DFT results

Ba3CaMg (space group Cmcm)
functional: r2SCAN
nearest neighbours (Ba–Ca): 3.92 Å
nearest neighbours (Ba–Mg): 3.92 Å

CaMgCo2Ge2 (space group P-3m1)
functional: r2SCAN
nearest neighbours (Co–Ge): 2.44 Å
nearest neighbours (Mg–Co): 2.58 Å
nearest neighbours (Ca–Ge): 3.11 Å

Ba2Pd4In3Bi (space group P-4m2)
functional: r2SCAN
nearest neighbours (Pd–In): 2.72 Å
nearest neighbours (Pd–Bi): 2.80 Å
nearest neighbours (Ba–Pd): 3.52 Å

KAgRu2O8 (space group C2/m)
functional: r2SCAN
nearest neighbours (Ru–O): 1.72 Å
nearest neighbours (Ag–O): 2.26 Å
nearest neighbours (K–O): 2.64 Å

Rb2La2PaSe6 (space group C2/m)
functional: r2SCAN+rVV10
nearest neighbours (Pa–Se): 2.87 Å
nearest neighbours (La–Se): 3.01 Å
nearest neighbours (Rb–Se): 3.46 Å

Ti3Fe5B2 (space group P4/mbm)
functional: r2SCAN
nearest neighbours (Fe–B): 2.07 Å
nearest neighbours (Ti–B): 2.47 Å
nearest neighbours (Ti–Fe): 2.47 Å

RbTl2LaCl6 (space group R3)
functional: r2SCAN+rVV10
nearest neighbours (La–Cl): 2.78 Å
nearest neighbours (Tl–Cl): 3.14 Å
nearest neighbours (Rb–Cl): 3.16 Å

NaTlSbBr6 (space group P312)
functional: r2SCAN+rVV10
nearest neighbours (Sb–Br): 2.72 Å
nearest neighbours (Na–Br): 2.92 Å
nearest neighbours (Tl–Br): 3.12 Å